* AlH(CH3)F adsorbed on Al-terminated γ-TiAl(110): rev-vdW-DF2 d_Al–F of the adsorbed species 1.88 Å, d_Al–H of the adsorbed species 1.86 Å
* Al(C2H5)F adsorbed on Al/Ir-terminated IrAl(110): rev-vdW-DF2 d_Al–F of the adsorbed species 1.83 Å
* Al(C2H5)2F(ads) on RuAl(100) with Al termination: rev-vdW-DF2 d_Al–F of the adsorbed species 1.86 Å